First-principles data

With r2SCAN+SOC, we obtain for CaLaSe$_2$ in P4/mmm a DOS within ~0.4 eV of E$_F$ of 0.353 states/eV per atom.
Calculations on In$_2$Rh in P4/mmm with HSE06 yield a DOS within ~0.4 eV of E$_F$ of 0.381 states/eV per atom.
With EAM (force field), we obtain for AuFeNiPd$_3$ in Pmma (2 + 2 superlattice) a G$_{VRH}$ of 48.91 GPa, a VRH Young's modulus of 134.2 GPa, a polycrystalline Poisson's ratio ν (Hill average) of 0.372, a longitudinal sound velocity v$_l$ (polycrystalline) of 4.406 km s⁻¹, a v$_t$ (polycrystal) of 1.987 km s⁻¹ and a Debye temperature from elastic constants of 276.2 K.
With vdW-DF-C09, we obtain for TaVIr2 in P4/mmm (2 + 2 superlattice) a computed VBM–CBM gap of 0.00 eV.
Calculations on a sheet of Ga2TeSe (two layers, turned 180°, Se over a hollow) with r2SCAN+D3(BJ) yield a lattice constant a of 3.918 Å, a nearest-neighbor distance averaged over all atoms of 2.497 Å, a distance between the outermost atomic planes of 13.10 Å and a distance between the centres of the two layers of 8.260 Å.
With r2SCAN, we obtain for ordered KSnAs$_{0.5}$Sb$_{0.25}$P$_{0.25}$ in Cm a lattice constant a of 26.69 Å, a b of 4.178 Å, a c lattice constant of 7.244 Å, a density of 3.986 g/cm3, a nearest-neighbor distance averaged over all atoms of 2.918 Å and a conventional unit-cell parameter β of 105.6 degrees.
With SCAN, we obtain for CHf$_2$Zr$_2$ in P4/mmm (1 + 1 superlattice) (remark: doubtful: it includes the strain energy of another functional's geometry) a ΔE$_f$ of -0.32 eV atom⁻¹.
Calculations on AsNbP in Cm with r2SCAN yield a ΔE$_f$ of -0.68 eV atom⁻¹.
Calculations on AlB2-type yttrium diboride in P6/mmm with optB88-vdW yield a DOS within ~0.4 eV of E$_F$ of 0.335 states/eV per atom.
Calculations on CuHf in P4/nmm with MN12-SX yield a DOS within ~0.4 eV of E$_F$ of 0.431 states/eV per atom.
Calculations on Cu$_6$NiPt in I4mm (1 + 1 superlattice) with r2SCAN yield a DOS within ~0.4 eV of E$_F$ of 0.378 states/eV per atom.
With HSEsol, we obtain for a freestanding sheet of PbSe$_2$Zn a computed VBM–CBM gap of 1.08 eV.
Calculations on PbSnZr$_6$ in P-3m1 (2 + 2 superlattice) with r2SCAN yield an atomic volume of 22.6 Å³ per atom.
Calculations on ordered CuAsSe$_{0.5}$S$_{0.5}$ in Pmc2$_1$ (1 + 1 superlattice) with AM05 (remark: doubtful: it includes the strain energy of another functional's geometry) yield a ΔE$_f$ of -0.05 eV atom⁻¹.
With PET-OMat-S (machine-learned potential), we obtain for ordered InSb$_{0.25}$As$_{0.5}$P$_{0.25}$ in Pm (2 + 2 superlattice) an atomic volume of 30.5 Å³ per atom.
Calculations on vanadium disilicide in I4/mmm with RPA@r2SCAN yield a ΔE$_f$ of -0.32 eV atom⁻¹. As measured, VSi2 (P6222) has a formation enthalpy of -122 kJ/mol, or -0.422 eV/atom (298 K, Knudsen effusion mass spectrometry).